crystal  system  theory  result
[Si(C$_2$O$_4$)$_2$(OH)$_2$]²⁻(aq)  octahedral, singlet, ligand bound by 4 carboxyl O; ligand, in any protonation state: oxalate  B3LYP-D4/C-PCM with no outer waters  O-H bond length of the most positive H 0.966 Å; zero-point energy 221.6 kJ/mol; coordination number of Si 6
[Ca(C$_2$H$_4$O$_7$P$_2$)(H$_2$O)$_4$]²⁻(aq)  distorted pentagonal bipyramidal, singlet, ligand bound by 3 phosphoryl O, protonated at alcohol O; ligand, in any protonation state: 1-hydroxyethane-1,1-diphosphonate  B3LYP-D4/C-PCM with no outer waters  O-H bond length of the most positive H 0.969 Å; zero-point energy 472.0 kJ/mol; coordination number of Ca 7
[Co(C$_5$H$_8$NO$_2$)(H$_2$O)$_4$]+ in water  octahedral, quartet, ligand bound by 1 amine N and 1 carboxyl O; ligand, in any protonation state: L-prolinate  B3LYP-D4/C-PCM with no outer waters  O-H bond length of the most positive H 0.971 Å; zero-point energy 609.8 kJ/mol; coordination number of Co 6
aqueous C2H4O2  singlet, protonated at carboxyl O; ligand, in any protonation state: acetate  B3LYP-D4/C-PCM with no outer waters  O-H bond length of the most positive H 0.976 Å; zero-point energy 159.4 kJ/mol
[La(C$_2$H$_3$O$_2$)(H$_2$O)$_8$]²⁺ in aqueous solution  tricapped trigonal prismatic, singlet, ligand bound by 1 carboxyl O; ligand, in any protonation state: acetate  B3LYP-D4/C-PCM with no outer waters  O-H bond length of the most positive H 0.970 Å; zero-point energy 630.3 kJ/mol; coordination number of La 9
[Ru(C$_2$H$_4$NO$_2$)(H$_2$O)$_4$]+ in water  octahedral, singlet, ligand bound by 1 amine N and 1 carboxyl O; ligand, in any protonation state: glycinate  B3LYP-D4/C-PCM with no outer waters  O-H bond length of the most positive H 0.971 Å; zero-point energy 451.0 kJ/mol; coordination number of Ru 6
aqueous [TiF$_5$(H$_2$O)]⁻ ion  octahedral coordination, spin singlet  B3LYP-D4/C-PCM with no outer waters  O-H bond length of the most positive H 0.971 Å; zero-point energy 90.8 kJ/mol; coordination number of Ti 6
aqueous-phase [NiF(OH)(H$_2$O)$_4$]  triplet state, octahedral geometry  B3LYP-D4/C-PCM with no outer waters  O-H bond length of the most positive H 0.971 Å; zero-point energy 290.0 kJ/mol; coordination number of Ni 6
aqueous [Co(HSO4)(H2O)5]⁺  octahedral, quartet, ligand bound by 1 sulfuryl O, protonated at sulfuryl O; ligand, in any protonation state: sulfate  B3LYP-D4/C-PCM with no outer waters  O-H bond length of the most positive H 0.973 Å; zero-point energy 400.5 kJ/mol; coordination number of Co 6
[Bi(NH$_3$)$_4$(H$_2$O)$_4$]³⁺ complex in water  distorted dodecahedral, singlet  B3LYP-D4/C-PCM with no outer waters  O-H bond length of the most positive H 0.972 Å; zero-point energy 646.9 kJ/mol; coordination number of Bi 8
[Pt(C$_5$H$_7$O$_2$)(H$_2$O)$_2$]+ in water  square planar, singlet, ligand bound by 2 carbonyl O; ligand, in any protonation state: acetylacetonate  B3LYP-D4/C-PCM with no outer waters  O-H bond length of the most positive H 0.975 Å; zero-point energy 430.9 kJ/mol; coordination number of Pt 4
aqueous-phase [Cu(C$_4$H$_4$O$_5$)(H$_2$O)$_5$]  octahedral, doublet, ligand bound by 1 carboxyl O, protonated at alcohol O; ligand, in any protonation state: L-malate  B3LYP-D4/C-PCM with no outer waters  O-H bond length of the most positive H 0.972 Å; zero-point energy 551.8 kJ/mol; coordination number of Cu 6
aqueous [Zn(C2H4NO2)(OH)(H2O)3]  octahedral, singlet, ligand bound by 1 amine N and 1 carboxyl O; ligand, in any protonation state: glycinate  B3LYP-D4/C-PCM with no outer waters  O-H bond length of the most positive H 0.971 Å; zero-point energy 401.5 kJ/mol; coordination number of Zn 6
[RuF3(H2O)3] in water  octahedral, doublet  B3LYP-D4/C-PCM with no outer waters  O-H bond length of the most positive H 0.973 Å; zero-point energy 214.7 kJ/mol; coordination number of Ru 6
aqueous [RuF5(OH)]²⁻  octahedral, triplet  B3LYP-D4/C-PCM with no outer waters  O-H bond length of the most positive H 0.972 Å; zero-point energy 59.8 kJ/mol; coordination number of Ru 6
aqueous [Fe(C2H4NO2)(H2O)4]²⁺  octahedral, sextet, ligand bound by 1 O on N and 1 carbonyl O, protonated at amide N; ligand, in any protonation state: acetohydroxamate  B3LYP-D4/C-PCM with no outer waters  O-H bond length of the most positive H 0.972 Å; zero-point energy 439.9 kJ/mol; coordination number of Fe 6
aqueous [Ga(NH3)4(H2O)2]³⁺  octahedral, singlet  B3LYP-D4/C-PCM with no outer waters  O-H bond length of the most positive H 0.973 Å; zero-point energy 543.9 kJ/mol; coordination number of Ga 6
aqueous [Ru(C2O4)(H2O)4]⁺  octahedral, doublet, ligand bound by 2 carboxyl O; ligand, in any protonation state: oxalate  B3LYP-D4/C-PCM with no outer waters  O-H bond length of the most positive H 0.974 Å; zero-point energy 340.9 kJ/mol; coordination number of Ru 6
aqueous [Ta(H2PO2)(OH)4(H2O)]  octahedral, singlet, ligand bound by 1 O; ligand, in any protonation state: hypophosphite  B3LYP-D4/C-PCM with no outer waters  O-H bond length of the most positive H 0.971 Å; zero-point energy 272.7 kJ/mol; coordination number of Ta 6
aqueous [Cu(C$_2$H$_2$O$_2$S)(H$_2$O)$_2$]⁻ ion  distorted T-shaped, singlet, ligand bound by 1 thiol S; ligand, in any protonation state: thioglycolate  B3LYP-D4/C-PCM with no outer waters  O-H bond length of the most positive H 0.971 Å; zero-point energy 236.9 kJ/mol; coordination number of Cu 3
[PtCl4(OH)2]²⁻ in aqueous solution  octahedral, singlet  B3LYP-D4/C-PCM with no outer waters  O-H bond length of the most positive H 0.970 Å; zero-point energy 81.1 kJ/mol; coordination number of Pt 6
aqueous [Ru(NH2OH)(OH)(H2O)4]⁺  octahedral, singlet, ligand bound by 1 amine N, protonated at O on N; ligand, in any protonation state: hydroxylamine  B3LYP-D4/C-PCM with no outer waters  O-H bond length of the most positive H 0.971 Å; zero-point energy 411.4 kJ/mol; coordination number of Ru 6
[Au(C$_2$H$_8$N$_2$)(H$_2$O)$_2$]³⁺ complex in water  square planar, singlet, ligand bound by 2 amine N; ligand, in any protonation state: ethylenediamine  B3LYP-D4/C-PCM with no outer waters  O-H bond length of the most positive H 0.979 Å; zero-point energy 444.9 kJ/mol; coordination number of Au 4
aqueous [CrO$_2$Cl$_2$(OH)]⁻ ion  trigonal bipyramidal, spin multiplicity 1  B3LYP-D4/C-PCM with no outer waters  O-H bond length of the most positive H 0.972 Å; zero-point energy 58.1 kJ/mol; coordination number of Cr 5